Within HSE06+SOC, electron transport in GaS2 (No. 2) is found to have a Seebeck coefficient at 600 K and a carrier concentration of 1e+18 cm⁻³ of -585 μV K⁻¹, a Seebeck coefficient at 600 K and a carrier concentration of 1e+19 cm⁻³ of -390 μV K⁻¹, a Seebeck coefficient at 600 K and a carrier concentration of 1e+20 cm⁻³ of -216 μV K⁻¹ and a Seebeck coefficient at 600 K and a carrier concentration of 1e+21 cm⁻³ of -72 μV K⁻¹.

Hole carriers in Rb2As3 (No. 69) was studied in HSE06+SOC, where its Seebeck coefficient at 600 K and a carrier concentration of 1e+18 cm⁻³ equals 531 μV K⁻¹, its Seebeck coefficient at 600 K and a carrier concentration of 1e+19 cm⁻³ equals 335 μV K⁻¹, its Seebeck coefficient at 600 K and a carrier concentration of 1e+20 cm⁻³ equals 157 μV K⁻¹ and its Seebeck coefficient at 600 K and a carrier concentration of 1e+21 cm⁻³ equals 48 μV K⁻¹.

Within HSE06+SOC, electrons in AuAsO3 (C2/m) is found to have a Seebeck coefficient at 600 K and a carrier concentration of 1e+18 cm⁻³ of -190 μV K⁻¹, a Seebeck coefficient at 600 K and a carrier concentration of 1e+19 cm⁻³ of -257 μV K⁻¹ and a Seebeck coefficient at 600 K and a carrier concentration of 1e+20 cm⁻³ of -107 μV K⁻¹.

Within HSE06+SOC, electron transport in Ba6Mg7F26 (No. 71) is found to have a Seebeck coefficient at 600 K and a carrier concentration of 1e+18 cm⁻³ of -495 μV K⁻¹, a Seebeck coefficient at 600 K and a carrier concentration of 1e+19 cm⁻³ of -300 μV K⁻¹ and a Seebeck coefficient at 600 K and a carrier concentration of 1e+20 cm⁻³ of -126 μV K⁻¹.

Holes in B2 ZrRu (Pm-3m) was studied in r²SCAN+SOC (remark: The undoped crystal's own electrons and holes change the coefficient by 10 μV/K or more up to 10²¹ per cm³ at 300 K, up to 10²¹ at 600 K and up to 10²¹ at 900 K, and the second set's often at heavier doping and lower temperature too. Those values hang on the overlap, and on giving electrons and holes the same relaxation time. HSE06 gives these bands no gap), where its Seebeck coefficient at 600 K and a carrier concentration of 1e+18 cm⁻³ equals 7 μV K⁻¹, its Seebeck coefficient at 600 K and a carrier concentration of 1e+19 cm⁻³ equals 7 μV K⁻¹, its Seebeck coefficient at 600 K and a carrier concentration of 1e+20 cm⁻³ equals 7 μV K⁻¹ and its Seebeck coefficient at 600 K and a carrier concentration of 1e+21 cm⁻³ equals 8 μV K⁻¹.

Hole carriers in BaSi2P2 (No. 105) was studied in HSE06+SOC, where its Seebeck coefficient at 600 K and a carrier concentration of 1e+18 cm⁻³ equals 437 μV K⁻¹, its Seebeck coefficient at 600 K and a carrier concentration of 1e+19 cm⁻³ equals 245 μV K⁻¹ and its Seebeck coefficient at 600 K and a carrier concentration of 1e+20 cm⁻³ equals 93 μV K⁻¹.

Within r²SCAN+SOC, hole carriers in Ca3TeO6 (No. 14) is found to have a Seebeck coefficient at 600 K and a carrier concentration of 1e+18 cm⁻³ of 826 μV K⁻¹, a Seebeck coefficient at 600 K and a carrier concentration of 1e+19 cm⁻³ of 627 μV K⁻¹, a Seebeck coefficient at 600 K and a carrier concentration of 1e+20 cm⁻³ of 429 μV K⁻¹ and a Seebeck coefficient at 600 K and a carrier concentration of 1e+21 cm⁻³ of 230 μV K⁻¹.

Within r²SCAN+SOC, holes in Ca2PtO4 (Pbam) (remark: The undoped crystal's own electrons and holes change the coefficient by 10 μV/K or more up to 10¹⁸ per cm³ at 900 K, and the second set's often at heavier doping and lower temperature too. Those values hang on the gap, and on giving electrons and holes the same relaxation time. r2SCAN usually makes a gap too narrow. HSE06 gives these bands a gap of 2.85 eV) is found to have a Seebeck coefficient at 600 K and a carrier concentration of 1e+18 cm⁻³ of 743 μV K⁻¹, a Seebeck coefficient at 600 K and a carrier concentration of 1e+19 cm⁻³ of 545 μV K⁻¹, a Seebeck coefficient at 600 K and a carrier concentration of 1e+20 cm⁻³ of 348 μV K⁻¹ and a Seebeck coefficient at 600 K and a carrier concentration of 1e+21 cm⁻³ of 160 μV K⁻¹.

Within r²SCAN+SOC, hole carriers in BaAgAuSiTe4 (No. 5) (remark: The undoped crystal's own electrons and holes change the coefficient by 10 μV/K or more up to 10¹⁸ per cm³ at 300 K, up to 10¹⁹ at 600 K and up to 10¹⁹ at 900 K, and the second set's often at heavier doping and lower temperature too. Those values hang on the gap, and on giving electrons and holes the same relaxation time. r2SCAN usually makes a gap too narrow. HSE06 gives these bands a gap of 0.44 eV) is found to have a Seebeck coefficient at 600 K and a carrier concentration of 1e+18 cm⁻³ of 62 μV K⁻¹, a Seebeck coefficient at 600 K and a carrier concentration of 1e+19 cm⁻³ of 248 μV K⁻¹ and a Seebeck coefficient at 600 K and a carrier concentration of 1e+20 cm⁻³ of 134 μV K⁻¹.

Hole carriers in RbTlO2 (No. 166) was studied in HSE06+SOC, where its Seebeck coefficient at 600 K and a carrier concentration of 1e+18 cm⁻³ equals 851 μV K⁻¹, its Seebeck coefficient at 600 K and a carrier concentration of 1e+19 cm⁻³ equals 653 μV K⁻¹, its Seebeck coefficient at 600 K and a carrier concentration of 1e+20 cm⁻³ equals 455 μV K⁻¹ and its Seebeck coefficient at 600 K and a carrier concentration of 1e+21 cm⁻³ equals 261 μV K⁻¹.

Electrons in HgGeTe (P3m1) was studied in HSE06+SOC, where its Seebeck coefficient at 600 K and a carrier concentration of 1e+18 cm⁻³ equals -10 μV K⁻¹, its Seebeck coefficient at 600 K and a carrier concentration of 1e+19 cm⁻³ equals -10 μV K⁻¹, its Seebeck coefficient at 600 K and a carrier concentration of 1e+20 cm⁻³ equals -10 μV K⁻¹ and its Seebeck coefficient at 600 K and a carrier concentration of 1e+21 cm⁻³ equals -9 μV K⁻¹.

Electron transport in InPO4·H2O (No. 2) was studied in HSE06+SOC, where its Seebeck coefficient at 600 K and a carrier concentration of 1e+18 cm⁻³ equals -485 μV K⁻¹, its Seebeck coefficient at 600 K and a carrier concentration of 1e+19 cm⁻³ equals -290 μV K⁻¹ and its Seebeck coefficient at 600 K and a carrier concentration of 1e+20 cm⁻³ equals -118 μV K⁻¹.

Within HSE06+SOC, electron transport in MgTiN2 (No. 166) is found to have a Seebeck coefficient at 600 K and a carrier concentration of 1e+18 cm⁻³ of -608 μV K⁻¹, a Seebeck coefficient at 600 K and a carrier concentration of 1e+19 cm⁻³ of -411 μV K⁻¹, a Seebeck coefficient at 600 K and a carrier concentration of 1e+20 cm⁻³ of -220 μV K⁻¹ and a Seebeck coefficient at 600 K and a carrier concentration of 1e+21 cm⁻³ of -75 μV K⁻¹.

Within HSE06+SOC, holes in Ag2InF5 (Cmcm) is found to have a Seebeck coefficient at 600 K and a carrier concentration of 1e+18 cm⁻³ of 774 μV K⁻¹, a Seebeck coefficient at 600 K and a carrier concentration of 1e+19 cm⁻³ of 575 μV K⁻¹, a Seebeck coefficient at 600 K and a carrier concentration of 1e+20 cm⁻³ of 376 μV K⁻¹ and a Seebeck coefficient at 600 K and a carrier concentration of 1e+21 cm⁻³ of 174 μV K⁻¹.

Within HSE06+SOC, holes in Hg(NO3)(OH) (P21/c) (remark: The holes are so heavy that they may hop rather than move in bands, which the calculation assumes) is found to have a Seebeck coefficient at 600 K and a carrier concentration of 1e+18 cm⁻³ of 829 μV K⁻¹, a Seebeck coefficient at 600 K and a carrier concentration of 1e+19 cm⁻³ of 630 μV K⁻¹, a Seebeck coefficient at 600 K and a carrier concentration of 1e+20 cm⁻³ of 432 μV K⁻¹ and a Seebeck coefficient at 600 K and a carrier concentration of 1e+21 cm⁻³ of 234 μV K⁻¹.

Hole carriers in SrRh2B2 (No. 70) was studied in r²SCAN+SOC (remark: The undoped crystal's own electrons and holes change the coefficient by 10 μV/K or more up to 10²¹ per cm³ at 300 K, up to 10²¹ at 600 K and up to 10²¹ at 900 K, and the second set's often at heavier doping and lower temperature too. Those values hang on the overlap, and on giving electrons and holes the same relaxation time. r2SCAN can close a real gap. HSE06 gives these bands no gap), where its Seebeck coefficient at 600 K and a carrier concentration of 1e+18 cm⁻³ equals 21 μV K⁻¹, its Seebeck coefficient at 600 K and a carrier concentration of 1e+19 cm⁻³ equals 21 μV K⁻¹, its Seebeck coefficient at 600 K and a carrier concentration of 1e+20 cm⁻³ equals 22 μV K⁻¹ and its Seebeck coefficient at 600 K and a carrier concentration of 1e+21 cm⁻³ equals 28 μV K⁻¹.

Hole carriers in Na2Mg(SeO4)2·2H2O (No. 2) was studied in r²SCAN+SOC (remark: The holes are so heavy that they may hop rather than move in bands, which the calculation assumes), where its Seebeck coefficient at 600 K and a carrier concentration of 1e+18 cm⁻³ equals 834 μV K⁻¹, its Seebeck coefficient at 600 K and a carrier concentration of 1e+19 cm⁻³ equals 635 μV K⁻¹, its Seebeck coefficient at 600 K and a carrier concentration of 1e+20 cm⁻³ equals 437 μV K⁻¹ and its Seebeck coefficient at 600 K and a carrier concentration of 1e+21 cm⁻³ equals 243 μV K⁻¹.

Electron transport in Ga2Ge2O7 (No. 14) was studied in r²SCAN+SOC, where its Seebeck coefficient at 600 K and a carrier concentration of 1e+18 cm⁻³ equals -435 μV K⁻¹, its Seebeck coefficient at 600 K and a carrier concentration of 1e+19 cm⁻³ equals -242 μV K⁻¹ and its Seebeck coefficient at 600 K and a carrier concentration of 1e+20 cm⁻³ equals -87 μV K⁻¹.

Within r²SCAN+SOC, holes in Sc2Ge2O7 (Fd-3m) is found to have a Seebeck coefficient at 600 K and a carrier concentration of 1e+18 cm⁻³ of 831 μV K⁻¹, a Seebeck coefficient at 600 K and a carrier concentration of 1e+19 cm⁻³ of 632 μV K⁻¹, a Seebeck coefficient at 600 K and a carrier concentration of 1e+20 cm⁻³ of 434 μV K⁻¹ and a Seebeck coefficient at 600 K and a carrier concentration of 1e+21 cm⁻³ of 236 μV K⁻¹.

Electron transport in alpha-GaTe was studied in HSE06+SOC, where its Seebeck coefficient at 600 K and a carrier concentration of 1e+18 cm⁻³ equals -582 μV K⁻¹, its Seebeck coefficient at 600 K and a carrier concentration of 1e+19 cm⁻³ equals -386 μV K⁻¹, its Seebeck coefficient at 600 K and a carrier concentration of 1e+20 cm⁻³ equals -204 μV K⁻¹ and its Seebeck coefficient at 600 K and a carrier concentration of 1e+21 cm⁻³ equals -86 μV K⁻¹.

Within HSE06+SOC, electron transport in Sr3Al2Si2 (No. 71) is found to have a Seebeck coefficient at 600 K and a carrier concentration of 1e+18 cm⁻³ of -4 μV K⁻¹, a Seebeck coefficient at 600 K and a carrier concentration of 1e+19 cm⁻³ of -4 μV K⁻¹, a Seebeck coefficient at 600 K and a carrier concentration of 1e+20 cm⁻³ of -4 μV K⁻¹ and a Seebeck coefficient at 600 K and a carrier concentration of 1e+21 cm⁻³ of -2 μV K⁻¹.

Within HSE06+SOC, hole carriers in ZnO (No. 156) is found to have a Seebeck coefficient at 600 K and a carrier concentration of 1e+18 cm⁻³ of 744 μV K⁻¹, a Seebeck coefficient at 600 K and a carrier concentration of 1e+19 cm⁻³ of 546 μV K⁻¹, a Seebeck coefficient at 600 K and a carrier concentration of 1e+20 cm⁻³ of 350 μV K⁻¹ and a Seebeck coefficient at 600 K and a carrier concentration of 1e+21 cm⁻³ of 166 μV K⁻¹.

Within HSE06+SOC, hole carriers in In2Te3 (No. 109) is found to have a Seebeck coefficient at 600 K and a carrier concentration of 1e+18 cm⁻³ of 509 μV K⁻¹, a Seebeck coefficient at 600 K and a carrier concentration of 1e+19 cm⁻³ of 316 μV K⁻¹, a Seebeck coefficient at 600 K and a carrier concentration of 1e+20 cm⁻³ of 160 μV K⁻¹ and a Seebeck coefficient at 600 K and a carrier concentration of 1e+21 cm⁻³ of 66 μV K⁻¹.

Holes in Mg2PdO4 (Imma) was studied in r²SCAN+SOC (remark: The undoped crystal's own electrons and holes change the coefficient by 10 μV/K or more up to 10¹⁹ per cm³ at 900 K, and the second set's often at heavier doping and lower temperature too. Those values hang on the gap, and on giving electrons and holes the same relaxation time. r2SCAN usually makes a gap too narrow. HSE06 gives these bands a gap of 2.47 eV), where its Seebeck coefficient at 600 K and a carrier concentration of 1e+18 cm⁻³ equals 718 μV K⁻¹, its Seebeck coefficient at 600 K and a carrier concentration of 1e+19 cm⁻³ equals 520 μV K⁻¹, its Seebeck coefficient at 600 K and a carrier concentration of 1e+20 cm⁻³ equals 325 μV K⁻¹ and its Seebeck coefficient at 600 K and a carrier concentration of 1e+21 cm⁻³ equals 148 μV K⁻¹.

Within r²SCAN+SOC, electron transport in Sb2Te3 (No. 164) (remark: The undoped crystal's own electrons and holes change the coefficient by 10 μV/K or more up to 10¹⁸ per cm³ at 300 K, up to 10¹⁹ at 600 K and up to 10²⁰ at 900 K, and the second set's often at heavier doping and lower temperature too. Those values hang on the gap, and on giving electrons and holes the same relaxation time. r2SCAN usually makes a gap too narrow. HSE06 gives these bands a gap of 0.16 eV) is found to have a Seebeck coefficient at 600 K and a carrier concentration of 1e+18 cm⁻³ of -32 μV K⁻¹, a Seebeck coefficient at 600 K and a carrier concentration of 1e+19 cm⁻³ of -174 μV K⁻¹, a Seebeck coefficient at 600 K and a carrier concentration of 1e+20 cm⁻³ of -120 μV K⁻¹ and a Seebeck coefficient at 600 K and a carrier concentration of 1e+21 cm⁻³ of -98 μV K⁻¹.

Within HSE06+SOC, hole carriers in Sr4Hf3ZrO12 (No. 2) is found to have a Seebeck coefficient at 600 K and a carrier concentration of 1e+18 cm⁻³ of 863 μV K⁻¹, a Seebeck coefficient at 600 K and a carrier concentration of 1e+19 cm⁻³ of 665 μV K⁻¹, a Seebeck coefficient at 600 K and a carrier concentration of 1e+20 cm⁻³ of 467 μV K⁻¹ and a Seebeck coefficient at 600 K and a carrier concentration of 1e+21 cm⁻³ of 269 μV K⁻¹.

Electrons in MgCd2Se2S (Cmc21) was studied in r²SCAN+SOC, where its Seebeck coefficient at 600 K and a carrier concentration of 1e+18 cm⁻³ equals -365 μV K⁻¹, its Seebeck coefficient at 600 K and a carrier concentration of 1e+19 cm⁻³ equals -179 μV K⁻¹ and its Seebeck coefficient at 600 K and a carrier concentration of 1e+20 cm⁻³ equals -56 μV K⁻¹.

Hole carriers in CaMg3Si4O12 (No. 5) was studied in HSE06+SOC, where its Seebeck coefficient at 600 K and a carrier concentration of 1e+18 cm⁻³ equals 810 μV K⁻¹, its Seebeck coefficient at 600 K and a carrier concentration of 1e+19 cm⁻³ equals 611 μV K⁻¹, its Seebeck coefficient at 600 K and a carrier concentration of 1e+20 cm⁻³ equals 413 μV K⁻¹ and its Seebeck coefficient at 600 K and a carrier concentration of 1e+21 cm⁻³ equals 215 μV K⁻¹.

Within r²SCAN+SOC, electron transport in M′-type SmTaO4 is found to have a Seebeck coefficient at 600 K and a carrier concentration of 1e+18 cm⁻³ of -705 μV K⁻¹, a Seebeck coefficient at 600 K and a carrier concentration of 1e+19 cm⁻³ of -507 μV K⁻¹, a Seebeck coefficient at 600 K and a carrier concentration of 1e+20 cm⁻³ of -311 μV K⁻¹ and a Seebeck coefficient at 600 K and a carrier concentration of 1e+21 cm⁻³ of -133 μV K⁻¹.

Within HSE06+SOC, holes in BaSrYNbO6 (P-1) is found to have a Seebeck coefficient at 600 K and a carrier concentration of 1e+18 cm⁻³ of 841 μV K⁻¹, a Seebeck coefficient at 600 K and a carrier concentration of 1e+19 cm⁻³ of 643 μV K⁻¹, a Seebeck coefficient at 600 K and a carrier concentration of 1e+20 cm⁻³ of 445 μV K⁻¹ and a Seebeck coefficient at 600 K and a carrier concentration of 1e+21 cm⁻³ of 247 μV K⁻¹.

Holes in ZnGeF6 (R-3) was studied in r²SCAN+SOC (remark: The holes are so heavy that they may hop rather than move in bands, which the calculation assumes), where its Seebeck coefficient at 600 K and a carrier concentration of 1e+18 cm⁻³ equals 911 μV K⁻¹, its Seebeck coefficient at 600 K and a carrier concentration of 1e+19 cm⁻³ equals 713 μV K⁻¹, its Seebeck coefficient at 600 K and a carrier concentration of 1e+20 cm⁻³ equals 514 μV K⁻¹ and its Seebeck coefficient at 600 K and a carrier concentration of 1e+21 cm⁻³ equals 315 μV K⁻¹.

Within r²SCAN+SOC, holes in AgAlO2 (P63/mmc) is found to have a Seebeck coefficient at 600 K and a carrier concentration of 1e+18 cm⁻³ of 869 μV K⁻¹, a Seebeck coefficient at 600 K and a carrier concentration of 1e+19 cm⁻³ of 670 μV K⁻¹, a Seebeck coefficient at 600 K and a carrier concentration of 1e+20 cm⁻³ of 472 μV K⁻¹ and a Seebeck coefficient at 600 K and a carrier concentration of 1e+21 cm⁻³ of 271 μV K⁻¹.